First-principles data

Si at the Ir(111)/N-terminated wurtzite AlN(000-1) coincidence interface, 0.77 nm² of interface per solute atom, surface cell ratio 4:3, relative rotation 30°, residual AlN strain 1% / 1% / DFT-PBEsol (remark: the same calculation in r2SCAN missed its lab check; an idealized interface, with no sites tried inside the AlN; the fracture surfaces are metastable) / ΔW_sep per solute atom (Rice-Wang), solute on the Ir fracture surface, negative for embrittlement: -0.45 eV
IrAl(110)/α-quartz SiO2(0001) CSL heterointerface (O-terminated SiO2) with interstitial C, 1.27 nm² of interface per solute atom, surface cell ratio 10:6, relative rotation 0°, residual SiO2 strain 1.4% / -0.6% / RPBE (remark: the same calculation in r2SCAN missed its lab check; an idealized interface, with no sites tried inside the SiO2; the partner has distorted; the conductor would break within itself first; the fracture surfaces are metastable; the bare oxygen-rich face may have a lower form) / Rice-Wang ΔW_sep per solute, solute retained on the cleaved IrAl surface (< 0 embrittling): 0.51 eV